Calculated properties

A Cl interstitial in 1T-HfS2 was studied in DFT-HSE06, where its shortest Cl–Hf separation, defect charge -1 equals 2.53 Å.
Within DFT-r2SCAN, Cl on O's site in HfSiO4 in I41/amd is found to have a shortest Cl–Hf separation, defect charge -1 of 2.37 Å and an off-center displacement of Cl (charge state -1) of 0.23 Å.